- C16H12N8Se2 (P-1): r²SCAN+D3(BJ) (remark: without LO-TO splitting) top optical phonon 3227 cm⁻¹
- YGe3 (#63), +2% (100) biaxial strain: HSE06 density of states within about 0.2 eV of the Fermi level 0.300 states/eV per atom, energy relative to the unstrained cell 7.063 meV/atom, mean in-plane stress, positive in tension 2.698 GPa
- Ti4Ga2S (#12): PET-OMat-S (machine-learned potential) bulk modulus 116 GPa
- Li3NiO2 (#136): N12-SX theoretical band gap 3.52 eV